Simulation summary

[RPBE] Co substituting for Al at the Σ11 (113)[1-10] symmetric tilt grain boundary in L12 Al3Sc, one solute atom per 1.11 nm² (remark: not checked against measurements): segregation energy from a substitutional site in bulk Al3Sc (negative if bound) (most stable site) = 0.21 eV